DFT results

Compound	Symmetry	Functional	E(VB) − E(VB−1) [eV]
Rb5O2Br	Cmcm	r2SCAN+rVV10	0.00
FrBrCl	I4/mmm	r2SCAN+rVV10	0.06
cesium silver iodide Cs4AgI3	Cmmm	r2SCAN+rVV10	1.86
CsAgCu2S2	C2/m	r2SCAN+rVV10	0.06
C20H15NS	P21	r2SCAN+rVV10	0.00
cesium rubidium chloride CsRb3Cl4	Cmmm	r2SCAN+rVV10	0.00
Ag2C2O5	P1	DFT (r2SCAN)	0.45
BaCaPBr	R3m	r2SCAN+rVV10	0.00
KDySiS4	P21	DFT (r2SCAN)	0.02
Li5AtCl4	P3m1	DFT (r2SCAN)	0.00
RbAsBrF3	P-1	DFT (r2SCAN)	0.08
AcIF2	P-3m1	r2SCAN+rVV10	0.00